DFT results

CoNiAl2 in P4/mmm was studied in GGA-PBEsol, where its unit cell dimension a equals 2.827 angstrom, its unit-cell parameter c equals 5.755 angstrom, its density equals 6.194 g/cm^3, its mean nearest-neighbour (NN) spacing equals 2.457 angstrom and its shortest interatomic distance equals 2.451 angstrom.